Calculated properties

At the HSE06 hybrid DFT level, the (100) Cs3SbS3 surface [P213, cubic] (outermost layer S, subsurface 2 Cs, from the bulk band edges) shows an ionization energy of 4.2 eV.

At the r2SCAN meta-GGA level, the (130) ordered Ba0.25Sr0.75O surface [Cmmm, orthorhombic] (outermost layer a half-occupied layer of BaSr, subsurface O, from the bulk band edges) shows an ionization energy of 2.8 eV.

According to r2SCAN+rVV10, the (0001) Ga2Mn2S5 surface [P-3m1, trigonal] (outermost layer S, subsurface Ga, from the bulk band edges) has an ionization energy of 4.7 eV.

According to r2SCAN meta-GGA, the (10-3) ErLaS3 surface [P21/m, monoclinic] (outermost layer S, subsurface Er, ErS, LaS and S, from the bulk band edges) (remark: 4f levels left out) has an ionization energy of 5.5 eV.